First-principles data

Cs2LiLaBr6 (space group Fm-3m, No. 225), on the lattice of Cs2LiLaI6
functional: PBE0@PBE
remark: doubtful: the result may have an error that comes from the set-up or the analysis
calculated minimum direct energy gap: 7.963 eV

In2GaAlP4 (space group P3m1, No. 156)
functional: HSE06@PBE
calculated minimum direct energy gap: 1.394 eV

BaCaTi2O6 (space group Fm-3m, No. 225), on the lattice of BaSrTi2O6
functional: WC
calculated minimum direct energy gap: 1.807 eV

MgBrI (space group P3m1, No. 156), +0.8% uniaxial strain along [11-20]
functional: HSE06@PBE
calculated minimum direct energy gap: 4.164 eV

GeSb2Te4, 2D sheet
functional: PBE
calculated minimum direct energy gap: 0.564 eV

SnZrS4 (space group P-3m1, No. 164)
functional: PBE+D3(BJ)
calculated minimum direct energy gap: 1.474 eV

La2ScAlO6 (space group I4/m, No. 87), +2% uniaxial strain along [100]
functional: PBEsol
calculated minimum direct energy gap: 3.539 eV

CuGaSTe (space group I2_12_12_1, No. 24), -1.6% biaxial strain in the (010) plane
functional: PBE+D3(BJ)
calculated minimum direct energy gap: 0.275 eV

AgCl (space group P6_3mc, No. 186)
functional: B3PW91
calculated minimum direct energy gap: 2.594 eV
measured: AgCl (Fm-3m): smallest direct gap = 5.15 eV (single crystal, direct transition at zone centre)

InGaAl2P4 (space group Amm2, No. 38)
functional: HSE06@PBE
calculated minimum direct energy gap: 2.192 eV

K3BiCl6 (space group Fm-3m, No. 225)
functional: HSE06@PBE
calculated minimum direct energy gap: 4.960 eV

alpha-Ga2O3 (space group R-3c), +1.5% uniaxial strain along [1-100]
functional: GW (G0W0 from PBE)
calculated minimum direct energy gap: 4.629 eV
measured: unstrained Ga2O3 (α (corundum), R-3c): smallest direct gap = 5.3 eV